Simulation summary

ZrTa2N [P4/nmm, tetragonal] / r2SCAN+rVV10, from the Fermi surface / average plasma frequency 4.61 eV
(01-12) Ti3NbAl2 surface [P-3m1, trigonal] / r2SCAN+rVV10 / specific surface energy 2.4 J m-2
Mg2Ge3O8 [C2/m, monoclinic] / r2SCAN, of the electrons alone, at long wavelengths / birefringence magnitude 0.143 / optical index n 1.812
ferric oxychloride [Pmmn, orthorhombic] / r2SCAN+U+rVV10 / density 3.62 g/cm3 / signed distance to the hull of all other phases (positive above) 1 meV/atom [measured: density 3.606 g/cm³ (single crystal, X-ray density)]
(0001) Te4O9 surface [R-3, rhombohedral] / r2SCAN+rVV10 / VBM depth below vacuum 6.9 eV
Pt2Au [P-3m1, trigonal] / r2SCAN meta-GGA / shear modulus G 44 GPa / E 125 GPa
HfTi4Bi4 [I4/m, tetragonal], wavelength: 555, thickness: 200 / PBEsol, for the best-conducting or the mean polarisation (remark: above a zero of ε1 at 1.47 eV that is too damped to count) / lowest plasmon energy for the electric field along the most conductive direction or averaged over directions 16.41 eV
CaRuRhSi2 [I-4m2, tetragonal] / r2SCAN meta-GGA / direction-averaged CLTE at 300 K (full QHA with r2SCAN) 8.7 10⁻⁶/K / lowest linear thermal expansion coefficient in any direction at 300 K (r2SCAN) 6.2 10⁻⁶/K / largest principal thermal expansion coefficient at 300 K calculated with r2SCAN 12.3 10⁻⁶/K